Hg2SbBr in Pmma, orthorhombic; r2SCAN+rVV10; distance between the nearest mercury and antimony atoms: 2.69 Å; distance between the nearest mercury and bromine atoms: 2.74 Å
Cs2PdBr2Cl2 in Cmmm, orthorhombic; r2SCAN+rVV10; distance between the nearest palladium and chlorine atoms: 2.32 Å; distance between the nearest palladium and bromine atoms: 2.46 Å; distance between the nearest cesium and chlorine atoms: 3.48 Å